LuCu2O4 (No. 88) | PBEsol+DMFT | maximum dynamically screened moment of a d shell in the paramagnetic state 0.325 μ_B | largest instantaneous d-electron local moment 0.862 μ_B | m*/m_band 2.069
B11 TiAg (P4/nmm) | PBEsol+DMFT | maximum dynamically screened moment of a d shell in the paramagnetic state 0.087 μ_B | largest instantaneous d-electron local moment 1.673 μ_B | m*/m_band 1.134
ZnTiIrGa (F-43m) | PBEsol+DMFT | maximum dynamically screened moment of a d shell in the paramagnetic state 0.030 μ_B | largest instantaneous d-electron local moment 1.607 μ_B
MoSnSSe3 (No. 156), at 1.5 GPa | PBEsol+DMFT | maximum dynamically screened moment of a d shell in the paramagnetic state 0.397 μ_B | largest instantaneous d-electron local moment 1.919 μ_B | m*/m_band 1.346
Sr2AgCuS4 (C2/m) | PBEsol+DMFT | maximum dynamically screened moment of a d shell in the paramagnetic state 0.000 μ_B | largest instantaneous d-electron local moment 0.566 μ_B
wolframite-type NiWO4, +1.5% (100) biaxial strain | PBEsol+DMFT (remark: not the ground state) | maximum dynamically screened moment of a d shell in the paramagnetic state 1.858 μ_B | largest instantaneous d-electron local moment 1.901 μ_B
SrCa2LaNi (P4/mmm) | PBEsol+DMFT | maximum dynamically screened moment of a d shell in the paramagnetic state 0.024 μ_B | largest instantaneous d-electron local moment 0.922 μ_B | m*/m_band 1.023
TaNbSi2P2 (No. 99) | PBEsol+DMFT | maximum dynamically screened moment of a d shell in the paramagnetic state 0.060 μ_B | largest instantaneous d-electron local moment 1.696 μ_B | m*/m_band 1.025
1T-TiSe2 (P-3m1) | PBEsol+DMFT | maximum dynamically screened moment of a d shell in the paramagnetic state 0.053 μ_B | largest instantaneous d-electron local moment 1.470 μ_B | m*/m_band 1.091
L12 Ni3Ge, uniaxial [111] strain of -0.8% | PBEsol+DMFT | maximum dynamically screened moment of a d shell in the paramagnetic state 0.084 μ_B | largest instantaneous d-electron local moment 1.004 μ_B | m*/m_band 1.545
MgTiZn (No. 129) | PBEsol+DMFT | maximum dynamically screened moment of a d shell in the paramagnetic state 0.218 μ_B | largest instantaneous d-electron local moment 1.722 μ_B | m*/m_band 1.193
HfV3B8 (P6/mmm) | PBEsol+DMFT | maximum dynamically screened moment of a d shell in the paramagnetic state 0.144 μ_B | largest instantaneous d-electron local moment 1.772 μ_B | m*/m_band 1.174
NbZn3Pt4 (No. 139) | PBEsol+DMFT | maximum dynamically screened moment of a d shell in the paramagnetic state 0.318 μ_B | largest instantaneous d-electron local moment 1.720 μ_B | m*/m_band 1.119
MnFe2Sn3 (No. 65) | PBEsol+DMFT | maximum dynamically screened moment of a d shell in the paramagnetic state 2.900 μ_B | largest instantaneous d-electron local moment 3.193 μ_B
VFeSb (No. 194) | PBEsol+DMFT | maximum dynamically screened moment of a d shell in the paramagnetic state 0.672 μ_B | largest instantaneous d-electron local moment 2.024 μ_B | m*/m_band 1.699
alpha-VIr, uniaxial [010] strain of -2.4% | PBEsol+DMFT | maximum dynamically screened moment of a d shell in the paramagnetic state 0.272 μ_B | largest instantaneous d-electron local moment 1.838 μ_B | m*/m_band 1.313
K2Li2TiTe4 (No. 21) | PBEsol+DMFT | maximum dynamically screened moment of a d shell in the paramagnetic state 0.031 μ_B | largest instantaneous d-electron local moment 1.558 μ_B
B2 CoFe | PBEsol+DMFT | maximum dynamically screened moment of a d shell in the paramagnetic state 2.419 μ_B | largest instantaneous d-electron local moment 2.682 μ_B
ZrNb2Si6 (No. 21) | PBEsol+DMFT | maximum dynamically screened moment of a d shell in the paramagnetic state 0.035 μ_B | largest instantaneous d-electron local moment 1.715 μ_B | m*/m_band 1.045
LaRuCo2 (No. 12) | PBEsol+DMFT | maximum dynamically screened moment of a d shell in the paramagnetic state 0.652 μ_B | largest instantaneous d-electron local moment 1.583 μ_B | m*/m_band 1.886
ZrTiAs2 (No. 186) | PBEsol+DMFT | maximum dynamically screened moment of a d shell in the paramagnetic state 0.143 μ_B | largest instantaneous d-electron local moment 1.618 μ_B | m*/m_band 1.142
WNbTe4 (No. 38) | PBEsol+DMFT | maximum dynamically screened moment of a d shell in the paramagnetic state 0.303 μ_B | largest instantaneous d-electron local moment 1.755 μ_B | m*/m_band 1.173
Fe3Ge (No. 221), uniaxial [111] strain of -2% | PBEsol+DMFT | maximum dynamically screened moment of a d shell in the paramagnetic state 1.711 μ_B | largest instantaneous d-electron local moment 2.288 μ_B | m*/m_band 4.583
AgCuMn2O4 (P-6m2) | PBEsol+DMFT (remark: not the ground state) | maximum dynamically screened moment of a d shell in the paramagnetic state 3.885 μ_B | largest instantaneous d-electron local moment 3.966 μ_B
Hf2FeCoAl8 (No. 139) | PBEsol+DMFT | maximum dynamically screened moment of a d shell in the paramagnetic state 0.592 μ_B | largest instantaneous d-electron local moment 1.705 μ_B | m*/m_band 1.572
A15 Nb3Si (Pm-3n) | PBEsol+DMFT | maximum dynamically screened moment of a d shell in the paramagnetic state 0.144 μ_B | largest instantaneous d-electron local moment 1.727 μ_B | m*/m_band 1.113
Cu2CoBr4 (No. 121) | PBEsol+DMFT | maximum dynamically screened moment of a d shell in the paramagnetic state 2.903 μ_B | largest instantaneous d-electron local moment 2.923 μ_B
HfRuAl2 (No. 216) | PBEsol+DMFT | maximum dynamically screened moment of a d shell in the paramagnetic state 0.038 μ_B | largest instantaneous d-electron local moment 1.466 μ_B
LiFe2IO6 (No. 146) | PBEsol+DMFT | maximum dynamically screened moment of a d shell in the paramagnetic state 4.702 μ_B | largest instantaneous d-electron local moment 4.730 μ_B
Ta5Cr (No. 164) | PBEsol+DMFT | maximum dynamically screened moment of a d shell in the paramagnetic state 0.486 μ_B | largest instantaneous d-electron local moment 2.071 μ_B | m*/m_band 1.109
L10 VPt | PBEsol+DMFT | maximum dynamically screened moment of a d shell in the paramagnetic state 0.366 μ_B | largest instantaneous d-electron local moment 1.943 μ_B | m*/m_band 1.398
CrO (P42/mmc) | PBEsol+DMFT (remark: not the ground state) | maximum dynamically screened moment of a d shell in the paramagnetic state 3.753 μ_B | largest instantaneous d-electron local moment 3.840 μ_B